[PBE] Mn2ZrSi2 (I4/mmm): mass density = 5.91 g cm⁻³, energy above the convex hull of competing phases = -13 meV per atom, cohesive energy = 5.24 eV/atom, density of states at the Fermi level = 0.42 per eV per atom
[PBE] CuCs2F5 (I4/mmm): maximum atomic magnetic moment μ_max = 1.04 μ_B, saturation magnetization = 0.06 T, FM stabilisation energy against the most favourable competing order = 0.0 meV per magnetic atom
[r2SCAN] Au3Cu (Pmmn): formation energy from the elements = -0.01 eV/atom; vs experiment: Au3Cu (phase not stated): formation enthalpy -16.1 kJ/mol (298 K)
[r2SCANh] GaZn2PN4 (I-42m): calculated direct gap Eg^dir = 3.59 eV, mass density = 5.68 g cm⁻³, energy above the convex hull of competing phases = 23 meV per atom
[r2SCAN] CuSr5F12 (Amm2): V/N = 14.8 Å^3/atom
[r2SCAN] Ga2Ni2O5 (C2/m): net magnetization = 0.00 Bohr magnetons per atom
[PBEsol+DMFT at 600 K with U = 6.8 eV and a fixed double counting, paramagnetic] CuCo2 (R-3m), u: 6.8, double counting: fixed, kelvin: 600: energy gap from paramagnetic DMFT = 0.0 eV, m*/m_DFT from DMFT = 2.0, DMFT electronic specific heat coefficient per formula unit = 38.3 mJ/(mol K²), largest PM-state long-lived site magnetic moment along one axis calculated with DMFT = 0.7 μ_B, largest instantaneous local magnetic moment along one axis from DMFT = 1.60 μ_B
[HSE06] Ga2SnTeSe2 (P3m1): calculated direct gap Eg^dir = 0.70 eV